crystal; case; theory; remark; log10 of the thermal desorption rate constant k_des in s⁻¹ at 200 °C; log10 of the thermal desorption rate constant k_des in s⁻¹ at 300 °C; log10 of the thermal desorption rate constant k_des in s⁻¹ at 400 °C
RuOF adsorbed on the Ru (0001) facet; -; detailed balance with unit sticking on optB88-vdW//rev-vdW-DF2; the same calculation in rev-vdW-DF2 missed its lab check on binding energies; -33.8; -24.9; -18.6
C2H2 on Si-terminated tetragonal MoSi2(112); -; detailed balance with unit sticking on optB88-vdW//rev-vdW-DF2; the same calculation in rev-vdW-DF2 missed its lab check on binding energies; -5.8; -1.8; 1.1
SiF3I on the Si-terminated (021) facet of TiSi2 in the C49 structure (axis convention a < c < b); -; detailed balance with unit sticking on optB88-vdW//rev-vdW-DF2; the same calculation in rev-vdW-DF2 missed its lab check on binding energies; 12.6; 13.1; 13.4
Al(CH3)2Br adsorbed on the Mo (111) facet; -; detailed balance with unit sticking on RPBE//rev-vdW-DF2; the same calculation in rev-vdW-DF2 missed its lab check on binding energies; -4.1; -0.2; 2.6
HMe-amd adsorbed on Si-terminated CoSi2(111); HMe-amd: N,N'-dimethylacetamidine; detailed balance with unit sticking on rev-vdW-DF2; this method missed its lab check on binding energies; 2.6; 5.2; 7.0
N2 adsorbed on the Al/Sc-terminated Al3Sc(111) surface; -; detailed balance with unit sticking on r2SCAN+rVV10//rev-vdW-DF2; the same calculation in rev-vdW-DF2 missed its lab check on binding energies; 7.4; 9.1; 10.2
cyclopentadiene adsorbed on Rh(111); -; detailed balance with unit sticking on optB88-vdW//rev-vdW-DF2; the same calculation in rev-vdW-DF2 missed its lab check on binding energies; -4.9; -1.0; 1.8
I* on Si-terminated NbSi2(10-12) (* = surface-bound atom); -; detailed balance with unit sticking on r2SCAN+rVV10//rev-vdW-DF2; the same calculation in rev-vdW-DF2 missed its lab check on binding energies; -16.3; -11.0; -7.3
cyclo[C(CCH2)CHCHCHCH]/δ-Ni2Si(100), Ni-terminated (axes b < a < c); -; detailed balance with unit sticking on optB88-vdW//rev-vdW-DF2; the same calculation in rev-vdW-DF2 missed its lab check on binding energies; -10.2; -5.1; -1.6
Ru(acac)2(CO)2 adsorbed on Ru/Si-terminated CsCl-type RuSi(110); acac: acetylacetonate; detailed balance with unit sticking on rev-vdW-DF2; this method missed its lab check on binding energies; 10.6; 12.4; 13.6
CO2 adsorbed on the Ir (111) facet; -; detailed balance with unit sticking on optB88-vdW//rev-vdW-DF2; the same calculation in rev-vdW-DF2 missed its lab check on binding energies; 11.8; 12.0; 12.2
Al(CH2CHCH2)I2 adsorbed on the Al/Ir-terminated IrAl(110) surface; -; detailed balance with unit sticking on rev-vdW-DF2; this method missed its lab check on binding energies; -19.3; -12.6; -7.9
AlH2(Me-amd) adsorbed on Al-terminated RuAl(100); Me-amd: N,N'-dimethylacetamidinate; detailed balance with unit sticking on rev-vdW-DF2; this method missed its lab check on binding energies; -5.5; -1.1; 2.0
cyclo-CH(SiCl3)CHCHCHCH_ads at the Ni/Si-terminated NiSi(111) surface; -; detailed balance with unit sticking on rev-vdW-DF2; this method missed its lab check on binding energies; -0.5; 3.0; 5.4
HF on Al-terminated γ-TiAl(110); -; detailed balance with unit sticking on RPBE//rev-vdW-DF2; "the same calculation in rev-vdW-DF2 missed its lab check on binding energies; some starts fell apart, so it may be short-lived"; 12.4; 12.5; 12.6
N2 adsorbed on the Al/Co-terminated CoAl(110) surface; -; detailed balance with unit sticking on rev-vdW-DF2; this method missed its lab check on binding energies; 6.2; 7.8; 8.9